Calculated properties

Na2SiSO6 [R3] by HSE => computed smallest direct gap 6.464 eV